DFT results

We ran BLYP on Sr2ScIn3O8 in Cm (remark: doubtful: it includes the strain energy of another functional's geometry) and found that its excess enthalpy over a mechanical mixture of Cmcm SrSc2O4 and Cmcm SrIn2O4 is 9.635 meV per atom.